When an O atom (bonded to 2 In and 1 Ga; 3.93 Å from the defect) at an O vacancy (charge +2; the missing O was bonded to 1 In and 2 Ga; nearest metals Ga at 1.8 Å, Ga at 2.3 Å, In at 2.5 Å, In at 3.1 Å and In at 3.4 Å) in amorphous In-Ga mixed oxide with a molar In-to-Ga ratio of 1:1 is calculated with HSE06 on r2SCAN geometries (remark: such values missed their lab check; a learned potential made the glass), the ¹⁷O quadrupolar coupling constant C_Q is 5.78 MHz. When the surface step Si$_3$H$_8$* + I* ⟶ SiH$_3$SiH$_2$SiH$_2$* + HI* on Mo$_5$Si$_3$(110) terminated by Si is calculated with harmonic transition-state theory on RPBE//rev-vdW-DF2 (remark: a bond is so stretched that an adsorbate may be little more than its pieces; only an estimate, as no saddle converged; a reactant or product has no intact minimum), the log10(k$_{rev}$/s⁻¹) at 300 °C, per site at unit coverages is 11.8. When the NH$_3$-promoted aqueous hydrolysis of the Si-Si bond of SiH$_2$F-SiH$_3$ (Si cluster model) (3 further explicit waters, etchant at 1 mol/L, an alternative to the lowest path found, associative path) is calculated with PBE0-D3(BJ)/SMD//B3LYP-D4 (remark: this method missed its lab check), the free energy of activation ΔG$_{act}$ (25 °C, max. rise from reactants or any prior minimum) is 47.7 kJ mol⁻¹. When Cr on Mo's site in Mo2C (Pbcn) (rich limits set by the pure elements or spontaneous vacancies, ignoring other compounds) is calculated with DFT-r2SCAN (remark: not checked against measurements), the heat of solution of bulk chromium at the Mo-rich limit is 0.41 eV and the heat of solution of bulk chromium at the C-rich limit is 0.15 eV. When one N2 molecule on free-standing monolayer h-BN with a divacancy is calculated with rev-vdW-DF2 on r2SCAN+rVV10 geometries (remark: r2SCAN+rVV10 missed its lab check on the few such cases measured; the molecule can also react with the sheet), the physisorption binding energy E$_b$ (negative for a bound state) is -0.112 eV. We ran DFT-r2SCAN on substitutional hafnium on the aluminum site paired with interstitial nitrogen in wurtzite aluminium nitride (#186) (charge 0) (remark: such values missed their lab check, which had only other elements) and found that its initial-state Al 2p BE shift vs. pristine bulk (one atom, 2.4 Å from defect center) is -0.14 eV, its initial-state Al 2p BE shift vs. pristine bulk (one atom, 2.5 Å from defect center) is -0.45 eV, its initial-state Al 2p BE shift vs. pristine bulk (one atom, 2.9 Å from defect center) is -0.01 eV, its initial-state Al 2p BE shift vs. pristine bulk (one atom, 3.0 Å from defect center) is -0.44 eV, its initial-state Al 2p BE shift vs. pristine bulk (one atom, 3.6 Å from defect center) is 0.02 eV and its initial-state Al 2p BE shift vs. pristine bulk (one atom, 3.8 Å from defect center) is 0.16 eV. When the band of the rock of CH3 bonded to N (mixed with the antisymmetric N-C stretch of CH3 bonded to N; the 4th highest in wavenumber of 4 such; one mode per cell) at the reacting site after the step SiMe3(NMe2) → SiMe3* + NMe2* on uncovered (110) face of molybdenum (1.1 nm² cell) is calculated with rev-vdW-DF2 (remark: such values missed their lab check in r2SCAN+rVV10; the product may have lower forms), the vibrational frequency in the harmonic approximation is 995 cm^-1. When an ordered monolayer of the alcohol C18H38O (R-OH → RO* + ½ H2, R = octadecyl) on clean Co(0001) single-crystal surface (3.81 molecules per nm², 1 per cell) is calculated with BEEF-vdW on rev-vdW-DF2 geometries (remark: not checked against measurements; uncertain by about 0.2 μB), the adsorption-induced change in the spin magnetic moment of the ferromagnetic slab is 0.1 μB per molecule. We ran r2SCAN+rVV10 on the reaction O-H* + Ta(NMe2)5 → O-Ta(NMe2)4* + HNMe2 (first ligand exchange) on hydroxylated anatase TiO$_2$(001) surface with a terminal OH density of 4.7 nm⁻² (1.28 nm² cell) and found that its change in the reaction energy on including ZPE, for separated reactants going to separated products is 0.01 eV. When an O atom (bonded to 2 Ga and 1 Zn at 1.84 to 2.00 Å) in amorphous Ga-Zn mixed oxide with a molar Ga-to-Zn ratio of 1:2 (defect-free, quenched sample 3) is calculated with DFT-r2SCAN (remark: such values missed their lab check; a learned potential made the glass), the ¹⁷O quadrupolar coupling constant C_Q is 5.61 MHz and the EFG asymmetry parameter η is 0.46. We ran LAK on r2SCAN geometries on an O atom (bonded to 1 In and 2 Zn; 3.42 Å from the defect) at an O vacancy holding two H (charge 0; as two H on metals; the missing O was bonded to 2 In and 2 Zn; nearest metals In at 2.1 Å, Zn at 2.2 Å, Zn at 2.4 Å, In at 2.8 Å and Zn at 3.0 Å) in amorphous In-Zn mixed oxide with a molar In-to-Zn ratio of 1:2 (remark: such values missed their lab check; a learned potential made the glass; includes a lasting rearrangement of the glass) and found that its ¹⁷O quadrupolar coupling constant C_Q is 4.48 MHz. When substitutional boron on the silicon site paired with substitutional vanadium on the silicon site in 4H-carborundum (4H polytype, charge -1, spin 1/2, on the hexagonal site of Si and the quasi-cubic site of Si, about C1 symmetry, nucleus: Si with 4 C at 1.86 to 1.89 Å, 3.09 Å from the atom with the most spin) is calculated with DFT-HSE06 (remark: the isotropic part lacks core polarization), the ²⁹Si isotropic hyperfine coupling constant is -30.1 MHz and the anisotropic ²⁹Si hyperfine constant b (A∥ = a + 2b) is -1.68 MHz. We ran PW6B95-D3(BJ)//ωB97X-D3(BJ) on the reactant adduct in the vapor-phase protolysis step AlH(CH$_3$)$_2$ + CH$_3$SH → AlH(CH$_3$S)(CH$_3$) + CH$_4$ (singlet) (remark: not checked against measurements) and found that its ΔH_298 with respect to the isolated reactants is -61.3 kJ mol⁻¹. When an extra Rh atom in amorphous MgSiO3 (charge 0, mean over cells) is calculated with r2SCAN+rVV10 on r2SCAN geometries (remark: not checked against measurements; a learned potential made the glass), the effective migration barrier over 10 Å, measured from the lowest site is 1.82 eV. We ran DFT-r2SCAN on an O vacancy near the interface of amorphous Al$_2$O$_3$ on cubic bixbyite In$_2$O$_3$(001) (3.1 Å into the amorphous Al2O3 from interface 2, at a site bonded to 3 Al) (remark: one site in one model; not converged with the cell's size; a lower structure may be missing; the same calculation in HSE06 missed its lab check) and found that its effective correlation energy U for defect charge q = +1 is -1.19 eV. When an O atom (bonded to 3 In and 1 Ga at 1.92 to 2.30 Å) in amorphous In-Ga oxide (In:Ga = 2:1) (defect-free, quenched sample 7) is calculated with HSE06 on r2SCAN geometries (remark: such values missed their lab check; a learned potential made the glass), the ¹⁷O quadrupolar coupling constant C_Q is 3.29 MHz. We ran DFT-r2SCAN on an O atom (bonded to 2 Ga and 2 Zn at 1.88 to 2.17 Å) in amorphous InGaZnO$_4$ generated with a cooling rate of 3 K/ps (defect-free, quenched sample 6) (remark: such values missed their lab check; a learned potential made the glass) and found that its ¹⁷O quadrupolar coupling constant C_Q is 3.37 MHz and its EFG asymmetry parameter η is 0.83. When layered hexagonal (held flat) AlN with Mg on 12.5% of the cation sites and Zr on 12.5% of the cation sites, with the dopants filling whole columns along c (stress-free, Al36Mg6Zr6N48 cell) is calculated with DFT-r2SCAN (remark: not checked against measurements), the a lattice parameter is 3.371 Å and the unit-cell parameter c is 4.324 Å. We ran ωB97M-V/SMD//B3LYP-D4 on the aqueous reaction of HF with Ti(OH)$_3$-NHTi(OH)$_3$ (a model cluster for the oxidised surface of titanium nitride) that breaks the Ti–N bond (3 further explicit waters, etchant at 1 mol/L, a path on which the metal first binds the new group) (remark: this method missed its lab check; no saddle was found, so a constrained structure stands in for it; includes the metal's uptake of water; the metal may hold too few waters; forms with a further bridge, which can be much lower, were left out) and found that its Gibbs free energy of TS2 (Ti–N bond cleavage) relative to the separated reactants at 25 °C is -45.5 kJ mol⁻¹. We ran DFT-r2SCAN on cleavage through a sheet of interstitial B in the (100) plane of TiN (Fm-3m) (2.79 B per nm² or 1 per 4 primitive cells of the plane, neutral cell, cut between atomic planes 2.12 Å apart, with Ti and N outermost on both sides, with B in the crystal before cleaving) and found that its partial charge on boron from Bader analysis is 1.71 e, its shortest boron-nitrogen distance is 1.491 Å and its out-of-plane expansion at the sheet is 0.15 Å. When dissolved Li in Re (P63/mmc) is calculated with DFT-r2SCAN (remark: this method missed its lab check on differences between solutes), the equilibrium vacancy-mechanism diffusion activation energy Q, measured from its lowest-energy site is 4.78 eV. We ran r2SCAN+rVV10 on the reaction P-O + HCl → P-Cl + H-O of one molecule with one P-O bond in borophosphosilicate glass with three B and two P to 14 Si (modelled as Si28B6P4O75) (at one 1.56 Å bond picked as typical, with the attacked P bonded to 4 O, and the leaving O to 1 P and 1 Si at an angle of 147° to the bond, in the product) (remark: the glass is a bond-switching model) and found that its q$_{Bader}$(attacked P) is 3.57 e, its QTAIM charge of the leaving O atom is -1.48 e, its partial charge (Bader) on the molecule's Cl is -0.60 e and its QTAIM charge of the transferred H atom is 0.65 e. When Hf(N(CH3)2)4(NH3) adsorbed on Hf/N-terminated HfN(100) is calculated with rev-vdW-DF2 (remark: this method missed its lab check), the ΔE$_{form}$ (ref. Hf(s), CH$_4$(g), NH$_3$(g), H$_2$(g)) is 2.27 eV. We ran r2SCAN+rVV10 on a regular Si-O bond near the interface of Si4O5N2 on Si(001) (1.4 Å into the amorphous Si4O5N2 from interface 1, total charge 0, reaction: among the atoms of Si-O + H2O, a step that breaks O-H and forms Si-O and O-H) (remark: one path at one site in one model; not checked against measurements) and found that its E$_{FS}$ − E$_{IS}$ is 0.90 eV.